Relaxed structures from a DFT study of Ti substituting for Al at the coincidence interface of RuAl(110) with O-terminated α-quartz SiO2(0001)

They can include metastable forms and reference structures, such as a clean host or a free molecule. Learned potentials proposed many of the starting structures, and made any amorphous part.

A slab (Al65O72Ru66Si30Ti, net moment 2.1 μB), relaxed in r2SCAN with the first 38 atoms held:
234
Lattice="0 8.4365 0 -14.9137 0 0 0 0 36.77" pbc="T T F"
Si -7.204 1.386 15.148
Si -12.244 1.448 15.185
Si -4.684 5.603 15.159
Si -9.737 5.685 15.162
Si -14.626 5.866 15.25
Si -2.287 1.564 15.309
O -5.94 1.934 15.997
O -3.353 5.96 16.013
O -13.342 0.714 16.137
O -10.944 1.733 16.104
O -10.786 4.905 16.141
O -5.75 5.009 16.231
O -13.321 6.007 16.181
O -8.534 6.11 16.173
O -8.107 0.61 16.287
O -1.005 1.626 16.315
O -3.445 1.168 16.419
O -0.766 5.387 16.441
Al -2.356 5.418 17.439
Al -5.171 1.172 17.478
Al -14.395 1.254 17.497
Ru -10.044 3.383 17.598
Ru -6.549 3.363 17.613
Al -11.093 0.989 17.743
Al -8.234 5.227 17.739
Al -11.251 5.661 17.727
Ru -9.485 7.542 17.656
Ru -12.856 7.611 17.681
Ru -3.693 7.573 17.708
Al -8.305 1.555 17.815
Ru -0.801 3.388 17.809
Al -14.129 5.356 17.78
Ru -6.838 7.683 17.772
Al -2.236 1.227 17.909
Ru -3.743 3.349 17.896
Al -5.337 5.646 17.859
Ru -0.823 7.485 17.901
Ru -12.723 3.238 17.984
O -13.851 2.838 6.516
O -3.94 2.79 6.52
O -1.363 6.989 6.505
O -8.907 2.719 6.586
O -11.407 6.956 6.597
O -6.419 6.984 6.592
O -14.807 1.983 7.497
O -4.861 2.014 7.595
O -12.311 6.102 7.625
O -2.321 6.218 7.552
O -9.785 1.904 7.669
O -7.322 6.194 7.673
Si -13.894 3.189 8.094
Si -8.885 3.176 8.137
Si -3.903 3.24 8.072
Si -6.386 7.44 8.143
Si -1.371 7.438 8.057
Si -11.424 7.354 8.165
O -2.024 0.366 8.549
O -9.603 4.503 8.648
O -4.53 4.609 8.582
O -12.162 0.229 8.694
O -7.047 0.357 8.651
O -14.597 4.506 8.654
O -2.671 2.877 9.045
O -12.681 2.799 9.082
O -7.62 2.885 9.101
O -10.179 7.028 9.141
O -5.139 7.108 9.112
O -0.158 7.075 9.058
Si -2.125 1.498 9.686
Si -14.579 5.693 9.74
Si -4.608 5.717 9.746
Si -12.166 1.428 9.769
Si -7.103 1.506 9.776
Si -9.632 5.644 9.784
O -10.678 1.66 10.346
O -13.098 5.897 10.349
O -0.686 1.807 10.356
O -8.163 5.87 10.413
O -3.164 5.987 10.425
O -5.652 1.75 10.45
O -3.145 0.978 10.831
O -8.156 1.051 10.916
O -5.642 5.191 10.875
O -13.168 1.052 10.992
O -10.643 5.183 10.966
O -0.664 5.326 10.96
Si -4.582 1.187 11.531
Si -9.639 1.252 11.516
Si -7.1 5.387 11.538
Si -14.645 1.339 11.579
Si -12.116 5.462 11.561
Si -2.138 5.508 11.582
O -5.074 8.215 12.142
O -0.335 0.001 12.245
O -7.546 3.987 12.212
O -2.606 4.081 12.176
O -10.072 8.3 12.213
O -12.646 4.135 12.306
O -9.653 2.457 12.591
O -12.093 6.668 12.632
O -4.419 2.252 12.74
O -14.619 2.487 12.719
O -7.03 6.534 12.672
O -2.111 6.602 12.781
Si -8.616 3.459 13.312
Si -3.534 3.455 13.337
Si -6.039 7.633 13.307
Si -11.106 7.739 13.321
Si -13.642 3.555 13.438
Si -1.216 7.783 13.425
O -6.902 0.408 13.913
O -11.974 0.524 13.895
O -4.506 4.581 13.928
O -9.375 4.741 13.912
O -14.522 4.74 14.098
O -2.161 0.431 14.164
O -7.92 2.687 14.529
O -5.181 6.995 14.502
O -10.321 7.053 14.541
O -12.827 2.853 14.633
O -2.597 2.951 14.567
O -0.221 7.22 14.565
Ru -12.732 1.353 19.648
Ru -6.721 1.25 19.702
Ru -3.726 5.442 19.715
Ru -9.724 5.492 19.737
Ru -0.832 5.544 19.742
Ru -0.733 1.232 19.794
Ru -9.74 1.259 19.776
Ru -3.823 1.293 19.784
Al -8.246 3.376 19.759
Al -5.326 3.401 19.85
Ru -12.699 5.441 19.759
Ru -6.782 5.497 19.777
Al -11.221 7.583 19.752
Al -5.24 7.585 19.801
Al -14.319 3.423 19.928
Al -11.105 3.402 19.911
Al -2.23 3.352 19.894
Al -14.137 7.593 19.854
Al -8.259 7.599 19.859
Al -2.349 7.638 19.883
Al -8.213 1.247 21.875
Al -14.185 1.267 21.913
Al -11.24 1.278 21.89
Al -5.29 1.278 21.914
Al -2.285 1.257 21.898
Ru -12.711 3.38 21.925
Ru -9.697 3.366 21.938
Ru -6.781 3.383 21.895
Ru -3.778 3.369 21.918
Al -14.218 5.49 21.892
Al -11.205 5.478 21.898
Al -8.256 5.506 21.903
Al -5.248 5.474 21.878
Al -2.293 5.493 21.918
Ru -12.693 7.592 21.894
Ru -9.749 7.602 21.908
Ru -6.737 7.588 21.924
Ru -3.796 7.596 21.926
Ru -0.779 7.593 21.911
Ru -0.796 3.374 21.969
Ru -12.72 1.245 24.024
Ru -9.724 1.28 24.011
Ru -6.756 1.271 24.031
Ru -3.774 1.269 24.022
Ru -0.787 1.263 24.014
Al -14.168 3.373 24.038
Al -11.239 3.374 24.024
Al -8.223 3.377 24.037
Al -5.291 3.372 23.999
Al -2.29 3.375 24.027
Ru -12.724 5.502 24.016
Ru -9.727 5.468 24.025
Ru -6.744 5.48 24.019
Ru -3.783 5.483 24.026
Ru -0.784 5.486 24.015
Al -14.22 7.592 24.021
Al -11.214 7.592 24.021
Al -8.261 7.591 24.029
Al -5.26 7.596 24.048
Al -2.268 7.591 24.024
Al -11.223 1.269 26.032
Al -11.234 5.481 26.033
Al -8.237 1.234 26.091
Al -5.256 1.248 26.134
Al -2.269 1.25 26.107
Al -14.232 1.288 26.1
Ru -3.831 3.375 26.114
Ru -0.768 3.376 26.114
Al -14.227 5.461 26.1
Al -8.228 5.516 26.087
Al -5.26 5.503 26.137
Al -2.27 5.499 26.108
Ru -6.757 7.595 26.148
Ru -3.728 7.592 26.143
Ru -9.683 3.377 26.24
Ru -6.801 3.374 26.221
Ru -12.773 7.594 26.241
Ru -9.832 7.591 26.233
Ru -0.728 7.592 26.204
Ru -12.633 3.373 26.252
Al -2.301 3.374 28.001
Ru -9.786 1.202 28.133
Ru -12.676 1.336 28.137
Ru -12.678 5.413 28.139
Ru -9.786 5.547 28.13
Al -5.223 7.594 28.141
Al -14.319 3.374 28.244
Ti -5.267 3.375 28.186
Al -8.187 7.594 28.209
Ru -3.728 1.245 28.338
Ru -6.765 1.253 28.28
Ru -0.807 1.262 28.29
Ru -6.767 5.497 28.279
Ru -3.729 5.503 28.34
Ru -0.807 5.486 28.29
Al -2.213 7.593 28.264
Ru -14.082 7.592 28.45
Ru -10.971 3.376 28.49
Ru -8.383 3.375 28.453
Ru -11.489 7.592 28.474
Al -5.259 1.132 30.156
Al -14.122 1.19 30.155
Al -8.37 1.403 30.169
Al -2.223 1.994 30.238
Ru -12.747 3.373 30.217
Al -2.223 4.753 30.237
Al -8.372 5.344 30.169
Al -14.123 5.554 30.156
Al -5.263 5.618 30.156
Ru -9.675 7.592 30.205
Al -11.234 1.242 30.269
Al -11.233 5.505 30.27

A slab (Al65O72Ru66Si30Ti, net moment 1.6 μB), relaxed in r2SCAN with the first 38 atoms held:
234
Lattice="0 8.4365 0 -14.9137 0 0 0 0 36.77" pbc="T T F"
Si -7.204 1.386 15.148
Si -12.244 1.448 15.185
Si -4.684 5.603 15.159
Si -9.737 5.685 15.162
Si -14.626 5.866 15.25
Si -2.287 1.564 15.309
O -5.94 1.934 15.997
O -3.353 5.96 16.013
O -13.342 0.714 16.137
O -10.944 1.733 16.104
O -10.786 4.905 16.141
O -5.75 5.009 16.231
O -13.321 6.007 16.181
O -8.534 6.11 16.173
O -8.107 0.61 16.287
O -1.005 1.626 16.315
O -3.445 1.168 16.419
O -0.766 5.387 16.441
Al -2.356 5.418 17.439
Al -5.171 1.172 17.478
Al -14.395 1.254 17.497
Ru -10.044 3.383 17.598
Ru -6.549 3.363 17.613
Al -11.093 0.989 17.743
Al -8.234 5.227 17.739
Al -11.251 5.661 17.727
Ru -9.485 7.542 17.656
Ru -12.856 7.611 17.681
Ru -3.693 7.573 17.708
Al -8.305 1.555 17.815
Ru -0.801 3.388 17.809
Al -14.129 5.356 17.78
Ru -6.838 7.683 17.772
Al -2.236 1.227 17.909
Ru -3.743 3.349 17.896
Al -5.337 5.646 17.859
Ru -0.823 7.485 17.901
Ru -12.723 3.238 17.984
O -13.852 2.838 6.516
O -3.94 2.79 6.52
O -1.363 6.989 6.504
O -8.907 2.72 6.586
O -11.407 6.956 6.597
O -6.419 6.984 6.592
O -14.807 1.983 7.497
O -4.861 2.014 7.595
O -12.311 6.102 7.624
O -2.321 6.218 7.551
O -9.785 1.904 7.669
O -7.322 6.194 7.673
Si -13.894 3.189 8.094
Si -8.885 3.176 8.137
Si -3.903 3.24 8.072
Si -6.386 7.44 8.142
Si -1.37 7.438 8.057
Si -11.425 7.354 8.165
O -2.024 0.366 8.549
O -9.602 4.503 8.648
O -4.53 4.609 8.582
O -12.162 0.229 8.694
O -7.046 0.357 8.651
O -14.597 4.505 8.655
O -2.671 2.876 9.045
O -12.681 2.799 9.082
O -7.62 2.885 9.101
O -10.179 7.028 9.141
O -5.139 7.108 9.112
O -0.158 7.074 9.058
Si -2.125 1.498 9.686
Si -14.579 5.693 9.739
Si -4.608 5.717 9.746
Si -12.166 1.428 9.768
Si -7.102 1.506 9.776
Si -9.632 5.644 9.784
O -10.678 1.659 10.346
O -13.098 5.897 10.348
O -0.686 1.807 10.356
O -8.163 5.87 10.413
O -3.164 5.987 10.425
O -5.652 1.75 10.451
O -3.145 0.978 10.83
O -8.156 1.051 10.916
O -5.642 5.191 10.874
O -13.168 1.053 10.992
O -10.643 5.183 10.966
O -0.664 5.326 10.96
Si -4.581 1.187 11.531
Si -9.639 1.252 11.515
Si -7.1 5.387 11.538
Si -14.644 1.339 11.579
Si -12.116 5.462 11.561
Si -2.138 5.508 11.582
O -5.073 8.215 12.143
O -0.334 0.001 12.245
O -7.546 3.987 12.212
O -2.606 4.081 12.176
O -10.071 8.3 12.213
O -12.646 4.136 12.306
O -9.653 2.457 12.59
O -12.093 6.668 12.631
O -4.419 2.253 12.74
O -14.619 2.487 12.719
O -7.03 6.535 12.672
O -2.111 6.603 12.781
Si -8.616 3.459 13.312
Si -3.534 3.455 13.337
Si -6.039 7.633 13.307
Si -11.106 7.739 13.32
Si -13.642 3.555 13.438
Si -1.216 7.783 13.425
O -6.902 0.408 13.913
O -11.974 0.524 13.894
O -4.505 4.581 13.928
O -9.375 4.741 13.912
O -14.522 4.74 14.098
O -2.16 0.431 14.164
O -7.92 2.687 14.529
O -5.181 6.995 14.503
O -10.321 7.053 14.541
O -12.827 2.853 14.633
O -2.596 2.951 14.567
O -0.221 7.22 14.566
Ru -12.731 1.354 19.648
Ru -6.72 1.247 19.701
Ru -3.725 5.443 19.714
Ru -9.724 5.492 19.737
Ru -0.831 5.542 19.742
Ru -0.733 1.233 19.794
Ru -9.74 1.258 19.776
Ru -3.823 1.291 19.783
Al -8.244 3.376 19.762
Al -5.327 3.401 19.848
Ru -12.699 5.441 19.759
Ru -6.782 5.499 19.776
Al -11.222 7.583 19.752
Al -5.241 7.584 19.807
Al -14.319 3.422 19.929
Al -11.103 3.402 19.912
Al -2.231 3.351 19.896
Al -14.135 7.593 19.853
Al -8.26 7.598 19.858
Al -2.348 7.638 19.88
Al -8.216 1.25 21.875
Al -14.182 1.267 21.913
Al -11.239 1.277 21.892
Al -5.292 1.272 21.912
Al -2.284 1.257 21.896
Ru -12.71 3.38 21.923
Ru -9.697 3.365 21.941
Ru -6.777 3.382 21.896
Ru -3.781 3.368 21.92
Al -14.215 5.488 21.892
Al -11.205 5.477 21.9
Al -8.258 5.501 21.902
Al -5.248 5.478 21.875
Al -2.292 5.49 21.916
Ru -12.692 7.591 21.897
Ru -9.75 7.601 21.909
Ru -6.746 7.587 21.924
Ru -3.79 7.594 21.924
Ru -0.775 7.592 21.908
Ru -0.796 3.373 21.971
Ru -12.717 1.242 24.027
Ru -9.725 1.277 24.018
Ru -6.759 1.258 24.028
Ru -3.775 1.257 24.017
Ru -0.786 1.263 24.011
Al -14.163 3.373 24.033
Al -11.24 3.373 24.021
Al -8.215 3.377 24.041
Al -5.294 3.372 24.005
Al -2.299 3.375 24.035
Ru -12.722 5.503 24.019
Ru -9.728 5.469 24.031
Ru -6.747 5.492 24.015
Ru -3.784 5.493 24.021
Ru -0.783 5.485 24.012
Al -14.221 7.592 24.026
Al -11.211 7.591 24.03
Al -8.27 7.59 24.031
Al -5.262 7.596 24.041
Al -2.259 7.59 24.01
Al -11.222 1.263 26.044
Al -11.232 5.485 26.045
Al -8.239 1.237 26.092
Al -14.232 1.281 26.101
Al -5.26 1.273 26.121
Al -2.265 1.261 26.1
Ru -3.817 3.374 26.098
Ru -0.751 3.375 26.105
Al -14.228 5.466 26.1
Al -8.228 5.513 26.089
Al -5.264 5.475 26.124
Al -2.266 5.487 26.1
Ru -12.629 3.373 26.245
Ru -9.688 3.377 26.236
Ru -6.82 3.374 26.204
Ru -12.774 7.593 26.242
Ru -6.745 7.594 26.174
Ru -3.739 7.592 26.154
Ru -0.748 7.592 26.205
Ru -9.819 7.59 26.258
Al -2.272 3.373 27.987
Ru -12.681 1.334 28.142
Ru -12.683 5.414 28.143
Ru -9.774 1.192 28.154
Al -14.321 3.373 28.235
Al -5.249 3.374 28.17
Ru -9.772 5.556 28.151
Ti -5.191 7.593 28.155
Ru -6.766 1.311 28.255
Ru -3.723 1.29 28.313
Ru -0.807 1.252 28.292
Ru -6.764 5.438 28.257
Ru -3.722 5.456 28.313
Ru -0.806 5.493 28.292
Al -8.138 7.593 28.273
Al -2.237 7.591 28.284
Ru -8.42 3.374 28.448
Ru -10.981 3.376 28.462
Ru -14.089 7.591 28.451
Ru -11.5 7.591 28.487
Al -5.266 1.335 30.137
Al -5.262 5.41 30.137
Al -14.122 1.183 30.159
Al -8.325 1.3 30.175
Al -2.221 1.985 30.234
Ru -12.772 3.373 30.217
Al -2.22 4.759 30.233
Al -8.326 5.448 30.174
Al -14.123 5.56 30.161
Ru -9.735 7.592 30.224
Al -11.229 1.295 30.273
Al -11.228 5.451 30.273
